Computed values

When Be$_{2}$SiO$_{4}$(010) surface (No. 7) is calculated with r2SCAN, the surface energy is 0.97 J/m2. When LiScGeS$_{4}$ (No. 62) is calculated with G0W0 with the Bethe-Salpeter equation (from r2SCAN), the calculated optical gap by G0W0 and the Bethe-Salpeter equation is 2.91 eV, the energy of the lowest direct exciton by G0W0 and the Bethe-Salpeter equation is 2.93 eV and the calculated binding energy of the exciton that the optical gap counts is 0.38 eV. We ran r2SCAN on SrNi$_{2}$C$_{2}$ (No. 6) and found that its formation energy is -0.10 eV/atom. When LiSr$_{3}$OsO$_{6}$ (No. 5) is calculated with HSE06, the calculated least direct gap is 2.91 eV. We ran r2SCAN on ω-Ti (remark: the magnetic order is undecided) and found that its magnetic moment is 0.07 μB/atom. We ran r2SCAN+U on HfWO$_{4}$ (No. 26) and found that its shear modulus is 44 GPa and its Young's modulus is 124 GPa. When LaYH4 (P4/mmm) is calculated with r2SCAN, the volume is 13.4 Å³/atom. We ran PBEsol+DMFT at 600 K with a fixed double counting, paramagnetic on Fe$_{3}$N$_{2}$S (No. 44) (double counting: fixed, bands: pbesol, kelvin: 600) and found that its paramagnet's gap by DMFT is 0.0 eV, its mass enhancement by DMFT is 3.20, its electronic heat capacity coefficient γ by DMFT, per formula unit is 56.2 mJ/(mol K²), its paramagnet's largest lasting local moment along one axis by DMFT is 1.72 μB and its largest instantaneous local moment along one axis by DMFT is 2.46 μB. When Ca$_{3}$AgCoFe$_{3}$O$_{12}$ (No. 146) is calculated with r2SCAN, the largest atomic moment is 2.94 μB, the magnetisation is 0.75 T, the size of the spin polarisation at Fermi level is 3 % and the lead of parallel spins over the best other order is 7 meV per magnetic atom. We ran r2SCAN on VPdGe (No. 119) and found that its shear modulus is 32 GPa and its Young's modulus is 90 GPa. When BaYCuFeO$_{5}$ (No. 99) is calculated with r2SCAN, the magnetic moment is 0.00 μB/atom. We ran r2SCAN on FePd(101) surface (No. 141) and found that its work function is 3.95 eV.